Calculated properties

* CdGaSbTe (space group R3m), holes: r²SCAN + spin-orbit coupling (remark: The undoped crystal's own electrons and holes change the coefficient by 10 μV/K or more up to 10¹⁸ per cm³ at 300 K, up to 10¹⁹ at 600 K and up to 10¹⁹ at 900 K, and the second set's often at heavier doping and lower temperature too. Those values, of which some even have their sign reversed, hang on the gap, and on giving electrons and holes the same relaxation time. r2SCAN usually makes a gap too narrow. HSE06 gives these bands a gap of 0.41 eV) Seebeck coefficient (1e+18 cm⁻³ doping, 900 K) -87 μV/K, Seebeck coefficient (1e+19 cm⁻³ doping, 900 K) 130 μV/K, Seebeck coefficient (1e+20 cm⁻³ doping, 900 K) 193 μV/K, Seebeck coefficient (1e+21 cm⁻³ doping, 900 K) 76 μV/K
* YCuOS (space group P4/nmm), holes: HSE06 + spin-orbit coupling Seebeck coefficient (1e+18 cm⁻³ doping, 900 K) 748 μV/K, Seebeck coefficient (1e+19 cm⁻³ doping, 900 K) 550 μV/K, Seebeck coefficient (1e+20 cm⁻³ doping, 900 K) 353 μV/K, Seebeck coefficient (1e+21 cm⁻³ doping, 900 K) 167 μV/K
* Sc5RbTe8 (space group C2/m), n-type carriers: HSE06 + spin-orbit coupling Seebeck coefficient (1e+18 cm⁻³ doping, 900 K) -87 μV/K, Seebeck coefficient (1e+19 cm⁻³ doping, 900 K) -453 μV/K, Seebeck coefficient (1e+20 cm⁻³ doping, 900 K) -287 μV/K, Seebeck coefficient (1e+21 cm⁻³ doping, 900 K) -106 μV/K
* Sr3Pt2O6 (space group C2/c), electrons: HSE06 + spin-orbit coupling (remark: The electrons are so heavy that they may hop rather than move in bands, which the calculation assumes) Seebeck coefficient (1e+18 cm⁻³ doping, 900 K) -817 μV/K, Seebeck coefficient (1e+19 cm⁻³ doping, 900 K) -618 μV/K, Seebeck coefficient (1e+20 cm⁻³ doping, 900 K) -420 μV/K, Seebeck coefficient (1e+21 cm⁻³ doping, 900 K) -219 μV/K
* RhScSr3O6 (space group R-3c), holes: r²SCAN + spin-orbit coupling Seebeck coefficient (1e+18 cm⁻³ doping, 900 K) 830 μV/K, Seebeck coefficient (1e+19 cm⁻³ doping, 900 K) 631 μV/K, Seebeck coefficient (1e+20 cm⁻³ doping, 900 K) 433 μV/K, Seebeck coefficient (1e+21 cm⁻³ doping, 900 K) 237 μV/K
* Y3BiO3 (space group C2/m), electrons: r²SCAN + spin-orbit coupling (remark: The undoped crystal's own electrons and holes change the coefficient by 10 μV/K or more up to 10¹⁹ per cm³ at 600 K and up to 10²⁰ at 900 K, and the second set's often at heavier doping and lower temperature too. Those values, of which some even have their sign reversed, hang on the gap, and on giving electrons and holes the same relaxation time. r2SCAN usually makes a gap too narrow. HSE06 gives these bands a gap of 0.70 eV) Seebeck coefficient (1e+18 cm⁻³ doping, 900 K) 281 μV/K, Seebeck coefficient (1e+19 cm⁻³ doping, 900 K) 257 μV/K, Seebeck coefficient (1e+20 cm⁻³ doping, 900 K) -119 μV/K, Seebeck coefficient (1e+21 cm⁻³ doping, 900 K) -167 μV/K
* Y2VO8As (space group I-4m2), holes: r²SCAN + spin-orbit coupling Seebeck coefficient (1e+18 cm⁻³ doping, 900 K) 874 μV/K, Seebeck coefficient (1e+19 cm⁻³ doping, 900 K) 676 μV/K, Seebeck coefficient (1e+20 cm⁻³ doping, 900 K) 478 μV/K, Seebeck coefficient (1e+21 cm⁻³ doping, 900 K) 282 μV/K
* AlInMgF6 (space group P312), holes: HSE06 + spin-orbit coupling Seebeck coefficient (1e+18 cm⁻³ doping, 900 K) 773 μV/K, Seebeck coefficient (1e+19 cm⁻³ doping, 900 K) 574 μV/K, Seebeck coefficient (1e+20 cm⁻³ doping, 900 K) 377 μV/K, Seebeck coefficient (1e+21 cm⁻³ doping, 900 K) 187 μV/K
* LiBeAs (space group P4/nmm), holes: HSE06 + spin-orbit coupling Seebeck coefficient (1e+18 cm⁻³ doping, 900 K) 663 μV/K, Seebeck coefficient (1e+19 cm⁻³ doping, 900 K) 465 μV/K, Seebeck coefficient (1e+20 cm⁻³ doping, 900 K) 271 μV/K, Seebeck coefficient (1e+21 cm⁻³ doping, 900 K) 104 μV/K
* Ca2GaGeP (space group P21/m), electrons: HSE06 + spin-orbit coupling Seebeck coefficient (1e+18 cm⁻³ doping, 900 K) 68 μV/K, Seebeck coefficient (1e+19 cm⁻³ doping, 900 K) -41 μV/K, Seebeck coefficient (1e+20 cm⁻³ doping, 900 K) -271 μV/K, Seebeck coefficient (1e+21 cm⁻³ doping, 900 K) -114 μV/K
* SnBeCu2Se4 (space group I-4), holes: HSE06 + spin-orbit coupling Seebeck coefficient (1e+18 cm⁻³ doping, 900 K) 691 μV/K, Seebeck coefficient (1e+19 cm⁻³ doping, 900 K) 505 μV/K, Seebeck coefficient (1e+20 cm⁻³ doping, 900 K) 312 μV/K, Seebeck coefficient (1e+21 cm⁻³ doping, 900 K) 147 μV/K
* V2MgAg2BaO8 (space group P-3), holes: r²SCAN + spin-orbit coupling Seebeck coefficient (1e+18 cm⁻³ doping, 900 K) 866 μV/K, Seebeck coefficient (1e+19 cm⁻³ doping, 900 K) 668 μV/K, Seebeck coefficient (1e+20 cm⁻³ doping, 900 K) 470 μV/K, Seebeck coefficient (1e+21 cm⁻³ doping, 900 K) 270 μV/K